{"compound": "Y3As2Te", "space_group": "Immm", "method": "r2SCAN meta-GGA", "ρ [g/cc]": 5.75, "atomisation energy per atom [eV per atom]": 5.16, "DOS(EF) [per eV per atom]": 0.279}